Compound  Space group  Case  Theory  Remark  Result  experiment
In$_{2}$NI  P$\bar{6}$m2  -  vdW-DF  -  V/N 32.8 Å³ per atom  -
rutile (titanium(IV) oxide)  -  [001], [100] shear strain component = +1.5%  PBEsol  doubtful  electron band mass 0.82 m_0  unstrained TiO2 (anatase, I41/amd): electron mass 1 m_e (single crystal)